Simulation summary

compound, symmetry, case, theory, remark, result
Ag3 P6 Si3 Sn2, I-43m, p-type transport, r2SCAN + spin-orbit coupling, "The undoped crystal's own electrons and holes change the coefficient by 10 μV/K or more up to 10¹⁸ per cm³ at 300 K, up to 10¹⁹ at 600 K and up to 10²⁰ at 900 K, and the second set's often at heavier doping and lower temperature too. Those values, of which some even have their sign reversed, hang on the gap, and on giving electrons and holes the same relaxation time. r2SCAN usually makes a gap too narrow. HSE06 gives these bands a gap of 0.49 eV", Seebeck coefficient at 900 K (doping 1e+18 per cm³) -5 μV/K; Seebeck coefficient at 900 K (doping 1e+19 per cm³) 23 μV/K; Seebeck coefficient at 900 K (doping 1e+20 per cm³) 195 μV/K; Seebeck coefficient at 900 K (doping 1e+21 per cm³) 90 μV/K
Al1 B1 Cu2 S4, I-4, p-type transport, r2SCAN + spin-orbit coupling, -, Seebeck coefficient at 900 K (doping 1e+18 per cm³) 814 μV/K; Seebeck coefficient at 900 K (doping 1e+19 per cm³) 616 μV/K; Seebeck coefficient at 900 K (doping 1e+20 per cm³) 418 μV/K; Seebeck coefficient at 900 K (doping 1e+21 per cm³) 226 μV/K
AlTaO4, C2/m, electrons, HSE06 + spin-orbit coupling, -, Seebeck coefficient at 900 K (doping 1e+18 per cm³) -736 μV/K; Seebeck coefficient at 900 K (doping 1e+19 per cm³) -538 μV/K; Seebeck coefficient at 900 K (doping 1e+20 per cm³) -340 μV/K; Seebeck coefficient at 900 K (doping 1e+21 per cm³) -150 μV/K
Ge2OF5, C2/m, holes, r2SCAN + spin-orbit coupling, -, Seebeck coefficient at 900 K (doping 1e+18 per cm³) 791 μV/K; Seebeck coefficient at 900 K (doping 1e+19 per cm³) 592 μV/K; Seebeck coefficient at 900 K (doping 1e+20 per cm³) 394 μV/K; Seebeck coefficient at 900 K (doping 1e+21 per cm³) 190 μV/K
Hf2 S6 Te1, C2/m, mobile electrons, HSE06 + spin-orbit coupling, -, Seebeck coefficient at 900 K (doping 1e+18 per cm³) -643 μV/K; Seebeck coefficient at 900 K (doping 1e+19 per cm³) -446 μV/K; Seebeck coefficient at 900 K (doping 1e+20 per cm³) -253 μV/K; Seebeck coefficient at 900 K (doping 1e+21 per cm³) -116 μV/K
YGaO3, P63/mmc, electrons, HSE06 + spin-orbit coupling, -, Seebeck coefficient at 900 K (doping 1e+18 per cm³) -511 μV/K; Seebeck coefficient at 900 K (doping 1e+19 per cm³) -315 μV/K; Seebeck coefficient at 900 K (doping 1e+20 per cm³) -141 μV/K
WO2(SeO3), Cc, electrons, HSE06 + spin-orbit coupling, -, Seebeck coefficient at 900 K (doping 1e+18 per cm³) -812 μV/K; Seebeck coefficient at 900 K (doping 1e+19 per cm³) -614 μV/K; Seebeck coefficient at 900 K (doping 1e+20 per cm³) -415 μV/K; Seebeck coefficient at 900 K (doping 1e+21 per cm³) -212 μV/K
ZnSeO3·H2O, P2_1/c, mobile electrons, HSE06 + spin-orbit coupling, -, Seebeck coefficient at 900 K (doping 1e+18 per cm³) -825 μV/K; Seebeck coefficient at 900 K (doping 1e+19 per cm³) -627 μV/K; Seebeck coefficient at 900 K (doping 1e+20 per cm³) -428 μV/K; Seebeck coefficient at 900 K (doping 1e+21 per cm³) -230 μV/K